Calculated properties

Calculations on C on Al's site next to Ti on Al's site in alpha-Al2O3 in R-3c with r2SCAN (remark: C_Al–Ti_Al(-4) has rearranged away from the named sites; the host may rearrange around C_Al–Ti_Al(-4); the host may rearrange around C_Al(-3)) yield a binding energy (> 0 is attractive) for (C_Al–Ti_Al) (q = -4) formed from C_Al (q = -3) + Ti_Al (q = -1) of 1.55 eV.

With PBE0, we obtain for Hf_Si–O_N in β-silicon nitride in No. 176 a binding energy (> 0 is attractive) for (Hf_Si–O_N) (q = +1) formed from Hf_Si (q = 0) + O_N (q = +1) of 0.71 eV.

Calculations on S_O–Zr_Hf in monoclinic hafnia with HSE06 (remark: S_O–Zr_Hf(+6) has rearranged away from the named sites; S_O–Zr_Hf(+6) may not be converged; the host may rearrange around S_O(+6); S_O(+6) may not be converged) yield a binding energy (> 0 is attractive) for (S_O–Zr_Hf) (q = +6) formed from S_O (q = +6) + Zr_Hf (q = 0) of -0.20 eV.

With r2SCAN, we obtain for Sn_Zn–Vac_O in zincite (zinc oxide) a binding energy (> 0 is attractive) for (Sn_Zn–Vac_O) (q = +2) formed from Sn_Zn (q = +2) + Vac_O (q = 0) of 1.00 eV.

With HSE06, we obtain for S_O–Sn_Ga in monoclinic gallium(III) oxide (remark: S_O–Sn_Ga(+5) may not be converged; S_O(+4) may not be converged; the host may rearrange around S_O(+4)) a binding energy (> 0 is attractive) for (S_O–Sn_Ga) (q = +5) formed from S_O (q = +4) + Sn_Ga (q = +1) of -1.81 eV.

Calculations on Mg_B–Vac_B in c-boron nitride with HSE06 (remark: Mg_B–v_B(-4) may not be converged; Mg_B–v_B can rearrange into a lower defect; v_B(-3) may not be converged) yield a binding energy (> 0 is attractive) for n-type limit, EF = Ec of -1.77 eV.

With r2SCAN, we obtain for In_Zn–N_Se in zinc-blende ZnSe in No. 216 a binding energy (> 0 is attractive) for (In_Zn–N_Se) (q = 0) formed from In_Zn (q = +1) + N_Se (q = -1) of 0.66 eV.

Calculations on Li_Ga–P_N in wurtzite gallium nitride in No. 186 with HSE06 (remark: Li_Ga–P_N(+4) can rearrange into a lower defect; Li_Ga–P_N(+4) has rearranged away from the named sites; Li_Ga–P_N can rearrange into a lower defect) yield a binding energy (> 0 is attractive) for p-type limit, EF = Ev of 4.45 eV.